- AlSb (F-43m), P on Sb's site, neutral: HSE distance from P to Al (the 4 nearest Al) 2.45 Å, stretching force constant between P and Al (the 4 nearest Al) 4.5 eV/Å²